formula  symmetry  case  functional  work function [eV]
tantalum tungsten oxide TaWO4  -  slab model of the (100) surface, about 8 Å thick ({001} on the underlying tetragonal axes), with Mo for the outermost Ta  DFT (PBEsol)  3.55
titanium zinc antimonide Ti5ZnSb2  I4/mcm, tetragonal  (1 0 1)-oriented surface, 11.4 Å film  SOGGA  3.75